Calculated properties

At the GGA-PBEsol level, HfO$_{8}$Sr$_{4}$Ti in Cmmm, no. 65 shows an energy relative to the composition-weighted average of Sr$_{2}$TiO$_{4}$ and Sr$_{2}$HfO$_{4}$ in their I4/mmm forms of 4.738 meV/atom.